DFT results

compound & space group & method & remark & energy of mixing from Mo2P3 and Mo2As3 in the C2/m structure [meV/atom] \\
\hline
monoclinic Mo2As2P & No. 8 & r²SCAN-L & doubtful: it includes the strain energy of another functional's geometry & 7.127 \\